* Ir (space group Fm-3m), Cu on Ir's site: r2SCAN meta-GGA (remark: not checked against measurements) solution energy (against bulk Cu) 0.44 eV
* interstitially incorporated K in amorphous AlN, net charge +1, Fermi energy at midgap, cell average over ground-state sites: HSE06 on r2SCAN geometries (remark: not checked against measurements; a learned potential made the glass; the glass settled further in some cells) solution energy (against a free K atom) 0.20 eV
* interstitially incorporated Y in amorphous SiO₂, net charge +2, Fermi energy at midgap, cell average over ground-state sites: r2SCAN+rVV10 on r2SCAN geometries (remark: not checked against measurements; a learned potential made the glass; charge or spin leaves the guest in some cells) solution energy (against bulk Y) -0.58 eV, solution energy (against a free Y atom) -4.91 eV
* trigonal niobium nitride (Nb₂N) (space group P-31m), Si replacing N, lowest-energy inequivalent site: RPBE on r2SCAN geometries (remark: not checked against measurements) solution energy (against bulk Si and N2) 3.93 eV
* Mo2C (space group Pbcn), Al on C's site: r2SCAN meta-GGA (remark: not checked against measurements) solution energy (against bulk Al and diamond) 4.83 eV
* an extra Cu atom in borophosphosilicate glass with three B and two P to 14 Si, charge +2, Fermi level at mid-gap, mean over cells' lowest sites: HSE06 on r2SCAN geometries (remark: not checked against measurements; the glass is a bond-switching model) solution energy (against a free Cu atom) -0.08 eV
* Ru2Al3 (space group I4/mmm), interstitial Cl, most stable site, Cl next to 2 Al and 4 Ru, Cl taken from HCl with release of H2: RPBE on rescaled r2SCAN geometries (remark: not checked against measurements) solution energy (without zero-point energy) 5.34 eV, solution energy (with zero-point energy from r2SCAN) 5.36 eV
* organosilicate glass (SiCOH) with CH3/Si = 1/3 (Si₃₀C₁₀O₅₅H₃₀ model), one NO molecule, lowest-energy solute site in one amorphous cell, centred 2.81 Å from the nearest atom of the solute-free host, minimum solute–host separation r(O–H) = 2.53 Å: rev-vdW-DF2 on r2SCAN+rVV10 geometries (remark: not checked against measurements; the glass is a bond-switching model; the search can miss sites where the gas takes an electron or reacts) solution energy (from the free gas, negative if bound) -0.25 eV
* an extra Cd atom in organosilicate glass (SiCOH) with CH2 as a quarter of its bridges, charge +2, Fermi level at mid-gap, mean over cells' lowest sites: HSE06 on r2SCAN geometries (remark: not checked against measurements; the glass is a bond-switching model) solution energy (against a free Cd atom) 3.07 eV
* amorphous SiOCN network in which 11% of the atoms are hydrogen (simulation cell Si₄₀O₄₀N₁₈C₁₀H₁₄), one HCl molecule, lowest-energy solute site in one amorphous cell, centred 2.78 Å from the nearest atom of the solute-free host, minimum solute–host separation r(H–O) = 1.80 Å: r2SCAN+rVV10 (remark: not checked against measurements; the glass is a bond-switching model; for the intact gas, which may also react with the glass) solution energy (from the free gas, negative if bound) -0.51 eV, zero-point correction to the solution energy 0.05 eV
* orthorhombic molybdenum nitride (MoN) (space group Pnma), V_N–H complex, H coordinated by 6 Mo, vacancy formation energy included, H referenced to H₂ gas and removed N to elemental N: RPBE on rescaled r2SCAN geometries (remark: not checked against measurements; the defect's cell may have distorted, which slightly raises its energy) solution energy (without zero-point energy) 1.30 eV, solution energy (with zero-point energy from r2SCAN) 1.30 eV
* cubic NiAl intermetallic (space group Pm-3m), Pd replacing Ni, Δμ_i ≤ 0 and vacancy E_f ≥ 0 as the only bounds on the rich limits, no limits from other compounds: optB86b-vdW on r2SCAN geometries (remark: not checked against measurements) solution energy (Ni-rich, Pd from bulk Pd) -0.18 eV, solution energy (Al-rich, Pd from bulk Pd) -1.25 eV
* normal-density amorphous SiO₂ generated by bond switching, one N2 molecule, lowest-energy solute site in one amorphous cell, centred 3.06 Å from the nearest atom of the solute-free host, minimum solute–host separation r(N–O) = 2.94 Å: rev-vdW-DF2 on r2SCAN+rVV10 geometries (remark: not checked against measurements; the glass is a bond-switching model) solution energy (from the free gas, negative if bound) -0.24 eV
* single Ru impurity in hydrogenated a-SiC with 42% H, net charge +1, Fermi energy at midgap, cell average over ground-state sites: PBEsol on r2SCAN geometries (remark: not checked against measurements; the glass is a bond-switching model) solution energy (against bulk Ru) 2.44 eV, solution energy (against a free Ru atom) -5.33 eV
* Ta2N (space group P-31m), Cl trapped at a vacancy of N, the lowest of the inequivalent N sites, Cl next to 6 Ta, including the vacancy's formation, Cl taken from Cl2 gas, removed N referred to the pure element: r2SCAN+rVV10 on rescaled r2SCAN geometries (remark: not checked against measurements) solution energy (without zero-point energy) 6.16 eV, solution energy (with zero-point energy from r2SCAN) 6.21 eV
* a-C:H with 36 at.% H (modeled as C₉₆H₅₄), one N2 molecule, lowest-energy solute site in one amorphous cell, centred 2.15 Å from the nearest atom of the solute-free host, minimum solute–host separation r(N–H) = 2.16 Å: rev-vdW-DF2 on r2SCAN+rVV10 geometries (remark: not checked against measurements; the glass is a bond-switching model; for the intact gas, which may also react with the glass) solution energy (from the free gas, negative if bound) 0.26 eV
* amorphous Si4O5N2, one CH4 molecule, at one cell's lowest site, centred 2.53 Å from the nearest atom of the undisturbed glass, closest contact H to O 2.20 Å: PBE0-D3(BJ) on r2SCAN+rVV10 geometries (remark: not checked against measurements; a learned potential made the glass) solution energy (from the free gas, negative if bound) -0.01 eV
* trigonal Ni₂Al₃ intermetallic (space group P-3m1), V_Al–O complex, the lowest of the inequivalent Al sites, O next to 3 Al, one Ni atom moved from its own site to a site of Al, including the vacancy's formation, O taken from O2 gas, removed Al referred to the pure element: PBEsol on rescaled r2SCAN geometries (remark: not checked against measurements) solution energy (without zero-point energy) -0.21 eV, solution energy (with zero-point energy from r2SCAN) -0.18 eV
* hexagonal titanium aluminum nitride (Ti₂AlN) (space group P6₃/mmc), W replacing Ti: r2SCAN meta-GGA (remark: not checked against measurements) solution energy (against bulk W and bulk Ti) 2.03 eV
* amorphous Si2N2O, one H2 molecule, at one cell's lowest site, centred 2.46 Å from the nearest atom of the undisturbed glass, closest contact H to O 2.21 Å: r2SCAN on r2SCAN+rVV10 geometries (remark: not checked against measurements; a learned potential made the glass) solution energy (from the free gas, negative if bound) 0.15 eV
* hydrogenated amorphous silicon, with 10% H (modelled as H12Si108), one Ar atom, at one cell's lowest site, centred 2.19 Å from the nearest atom of the undisturbed glass, closest contact Ar to H 2.48 Å: PBE0-D3(BJ) on r2SCAN+rVV10 geometries (remark: not checked against measurements; a learned potential made the glass) solution energy (from the free gas, negative if bound) 0.13 eV
* orthorhombic nickel silicide (Ni₂Si) (space group Pnma), V_Si–F complex, F coordinated by 10 Ni, vacancy formation energy included, F referenced to F₂ gas and removed Si to elemental Si: RPBE on rescaled r2SCAN geometries (remark: not checked against measurements) solution energy (without zero-point energy) 1.22 eV, solution energy (with zero-point energy from r2SCAN) 1.22 eV
* interstitial Y atom in amorphous hydrogenated silicon nitride, a-SiN:H, containing 20 at.% H, net charge +2, Fermi energy at midgap, cell average over ground-state sites: PBEsol on r2SCAN geometries (remark: not checked against measurements; the glass is a bond-switching model; charge or spin leaves the guest in some cells) solution energy (against bulk Y) -0.19 eV, solution energy (against a free Y atom) -4.80 eV
* tetragonal titanium aluminum nitride (TiAlN₂) (space group I4₁/amd), Ni at an interstitial site, alloy with an ordered atomic arrangement: r2SCAN meta-GGA (remark: not checked against measurements) solution energy (against bulk Ni) 6.25 eV
* interstitially incorporated Ni in amorphous Si₃N₄, net charge +1, Fermi energy at midgap, cell average over ground-state sites: r2SCAN+rVV10 on r2SCAN geometries (remark: not checked against measurements; a learned potential made the glass; the guest binds to a flaw of the glass in some cells) solution energy (against bulk Ni) 1.26 eV, solution energy (against a free Ni atom) -3.58 eV
* extra Pb atom in porous organosilicate glass (SiCOH) with two methyl groups to three Si, net charge +1, Fermi energy at midgap, cell average over ground-state sites: PBEsol on r2SCAN geometries (remark: not checked against measurements; the glass is a bond-switching model) solution energy (against bulk Pb) 2.28 eV, solution energy (against a free Pb atom) -1.06 eV
* hydrogenated amorphous silicon nitride (a-SiN:H, 20 at.% H, Si₄₄N₆₂H₂₆ supercell), one Ar atom, lowest-energy solute site in one amorphous cell, centred 2.16 Å from the nearest atom of the solute-free host, minimum solute–host separation r(Ar–H) = 2.31 Å: rev-vdW-DF2 on r2SCAN+rVV10 geometries (remark: not checked against measurements; the glass is a bond-switching model) solution energy (from the free gas, negative if bound) 0.53 eV
* MoSi2 (space group I4/mmm), Zn on Si's site, rich limits set by the pure elements or spontaneous vacancies, ignoring other compounds: PBEsol on r2SCAN geometries (remark: not checked against measurements; may not be converged with the cell's size) solution energy (Mo-rich, Zn from bulk Zn) 0.18 eV, solution energy (Si-rich, Zn from bulk Zn) 1.08 eV
* an extra Li atom in hydrogenated amorphous silicon, with 10% H, charge +1, Fermi level at mid-gap, mean over cells' lowest sites: PBEsol on r2SCAN geometries (remark: not checked against measurements; a learned potential made the glass; the glass settled further in some cells) solution energy (against bulk Li) -0.76 eV, solution energy (against a free Li atom) -2.44 eV
* interstitially incorporated Ga in amorphous Al₂O₃, net charge +1, Fermi energy at midgap, cell average over ground-state sites: HSE06 on r2SCAN geometries (remark: not checked against measurements; a learned potential made the glass) solution energy (against a free Ga atom) -2.05 eV
* cubic Al₃Sc intermetallic (space group Pm-3m), V_Sc–I complex, 3 Sc and 9 Al neighbouring I, after migration of one Al from its own sublattice to that of Sc, energy to create the vacancy included, I supplied by HI liberating H₂, Sc removed to a pure Sc reservoir: r2SCAN meta-GGA (remark: not checked against measurements) solution energy (without zero-point energy) 5.67 eV, solution energy (with zero-point energy) 5.68 eV
* a-SiO₂ (1 OH per 6 Si, Si₃₆O₇₅H₆ supercell), one Xe atom, lowest-energy solute site in one amorphous cell, centred 2.97 Å from the nearest atom of the solute-free host, minimum solute–host separation r(Xe–O) = 3.22 Å: r2SCAN on r2SCAN+rVV10 geometries (remark: not checked against measurements; the glass is a bond-switching model) solution energy (from the free gas, negative if bound) 0.27 eV